DFT results

TaP2NCl12 (C2/c); r2SCAN+rVV10; avg. Bader vol. (Ta): 10.7 Å³; avg. Bader vol. (P): 5.0 Å³; avg. Bader vol. (N): 17.7 Å³; avg. Bader vol. (Cl): 30.7 Å³
CrNbTa2 (P4/mmm); DFT-r2SCAN; avg. Bader vol. (Ta): 17.5 Å³; avg. Bader vol. (Nb): 16.9 Å³; avg. Bader vol. (Cr): 13.7 Å³